{"compound": "ZrSiSe/monolayer HfSe₂", "method": "r2SCAN+rVV10 with HSE06 band edges", "remark": "this method failed a lab check: a barrier's change between two contacts, against spectra", "barrier height Φ_Bn [eV]": 0.303, "barrier height Φ_Bp [eV]": 0.833}
{"compound": "Zr2Cu on BeTe(110)", "method": "r2SCAN with HSE06 band edges", "remark": "this method failed its lab check", "barrier height Φ_Bn [eV]": 1.44, "barrier height Φ_Bp [eV]": 0.97}
{"compound": "amorphous Nd0.6Ta0.4O1.16N0.5 on GaN", "method": "r2SCAN with hybrid band edges", "remark": "a learned potential made the glass; this method failed a lab check: barrier for electrons; 4f levels left out", "conduction band discontinuity (barrier for electrons) [eV]": 1.151}
{"compound": "LaSi₂ in contact with O-terminated diamond(110)", "method": "r2SCAN with HSE06 band edges", "remark": "this method failed its lab check", "barrier height Φ_Bn [eV]": 3.05, "barrier height Φ_Bp [eV]": 2.25}